Computed values

Within r2SCAN meta-GGA, Mg located at the Σ5 (001) twist grain boundary of fcc Cu (solute at its minimum-energy site, area per solute 0.64 nm²) is found to have a shortest Mg-Cu distance from the solute of 2.67 Å, a Bader charge of the Mg solute of 1.59 e and a Voronoi volume of the Mg solute of 13.9 Å³.